rhombohedral BaNi4O8 (space group R-3m) was studied in DFT (PBEsol), where its magnetic moment equals 0.15 μ_B/atom.

Within HSE12s, orthorhombic BaLu2O4 (space group Cmcm) is found to have a lowest optical-branch frequency at the BZ center (negative for an imaginary mode) of 46.85 cm^-1.